{"compound": "Sc2ZrO5", "space_group": "P21/c", "method": "r²SCAN", "formation energy per atom [eV atom⁻¹]": -3.8}
{"compound": "zinc sulfide Zn2S3", "space_group": "I212121, #24", "method": "r²SCAN+rVV10", "formation energy per atom [eV atom⁻¹]": -0.5}
{"compound": "ZrB3", "space_group": "R-3m", "method": "r²SCAN", "formation energy per atom [eV atom⁻¹]": -0.5}
{"compound": "SrSc2SiO6", "space_group": "P-1, #2", "method": "r²SCAN", "formation energy per atom [eV atom⁻¹]": -3.5}
{"compound": "AgSi3As5", "space_group": "P2/c", "method": "r²SCAN+rVV10", "formation energy per atom [eV atom⁻¹]": 0.0}
{"compound": "CsSr4YAs4", "space_group": "P63/mmc", "method": "r²SCAN", "formation energy per atom [eV atom⁻¹]": -1.0}
{"compound": "hafnium niobium sulfide HfNb3S2", "space_group": "P4mm, #99", "method": "MS2", "formation energy per atom [eV atom⁻¹]": -0.8}
{"compound": "barium lanthanum nickel arsenide Ba2La2NiAs4", "space_group": "P21/c, #14", "method": "r²SCAN", "formation energy per atom [eV atom⁻¹]": -1.3}
{"compound": "BiNbSb2Te6", "space_group": "P312, #149", "method": "r²SCAN+rVV10", "formation energy per atom [eV atom⁻¹]": -0.2}
{"compound": "Fe17Ti7O32", "space_group": "P1", "method": "r²SCAN+U", "formation energy per atom [eV atom⁻¹]": -2.2}
{"compound": "NiZnAsBr", "space_group": "P21/m, #11", "method": "r²SCAN+rVV10", "formation energy per atom [eV atom⁻¹]": -0.5}
{"compound": "Ga4AlAs5", "space_group": "I-4", "method": "r²SCAN", "formation energy per atom [eV atom⁻¹]": -0.5}
{"compound": "LaTiAg6", "space_group": "Pm", "method": "r²SCAN", "formation energy per atom [eV atom⁻¹]": -0.1}
{"compound": "manganese vanadium oxide MnVO4", "space_group": "I41md, #109", "method": "r²SCAN+U", "formation energy per atom [eV atom⁻¹]": -2.2}
{"compound": "BiScSnO5", "space_group": "C2/c", "method": "r²SCAN+rVV10", "formation energy per atom [eV atom⁻¹]": -2.3}
{"compound": "WRu3", "space_group": "Pmm2", "method": "r²SCAN", "formation energy per atom [eV atom⁻¹]": 0.0}
{"compound": "iron nickel hydride Fe2Ni4H", "space_group": "Cmmm, #65", "method": "r²SCAN", "formation energy per atom [eV atom⁻¹]": -0.1}
{"compound": "lithium oxide Li4O", "space_group": "P4/nmm, #129", "method": "r²SCAN", "formation energy per atom [eV atom⁻¹]": -1.2}
{"compound": "tin silicide Sn3Si", "space_group": "P-1, #2", "method": "r²SCAN", "formation energy per atom [eV atom⁻¹]": 0.1}
{"compound": "cesium nickel oxide Cs2NiO3", "space_group": "Pbcm, #57", "method": "r²SCAN", "formation energy per atom [eV atom⁻¹]": -1.3}
{"compound": "manganese vanadium oxide Mn2VO4", "space_group": "I41/amd, #141", "method": "r²SCAN+U", "formation energy per atom [eV atom⁻¹]": -2.2}
{"compound": "strontium tungsten oxide SrW2O7", "space_group": "P-1, #2", "system": "nonmagnetic calculation", "method": "r²SCAN", "formation energy per atom [eV atom⁻¹]": -2.6}
{"compound": "Zr3Cu5 intermetallic", "space_group": "C2/c, #15", "method": "r²SCAN", "formation energy per atom [eV atom⁻¹]": -0.2}
{"compound": "strontium titanium technetium oxide Sr16Ti9Tc7O48", "space_group": "Fm-3m, #225", "method": "r²SCAN+U", "formation energy per atom [eV atom⁻¹]": -3.0}